DFT results

- V2IrRh5 in I4/mmm: RPA@r2SCAN ΔE_mix vs. Pm-3m VIr3 and Pm-3m VRh3 -43.54 meV per atom